First-principles data

| Formula | System | Theory | Remark | Length of the shortest cobalt–cobalt bond [Å] | Largest bond length d(Co–Co) [Å] | Cobalt–chlorine bond distance to the adsorbate [Å] |
|---|---|---|---|---|---|---|
| clean Co(0001) | surface Co atom (bonded to 9 Co, and to Cl of the adsorbate; level with the adsorbate-free surface's top heavy atom; one of 11 alike) beside reacted SnCl4 (split into Sn (on Co) and 4 × Cl (on Co)), θ = 1.19 nm⁻² | r²SCAN+rVV10 | other products may be lower | 2.39 | 2.49 | 2.35 |